Computed values

DFT (r2SCAN) run on Sc4NiCuSi6(110) slab (Fmm2), no spin finished: work function φ = 4.24 eV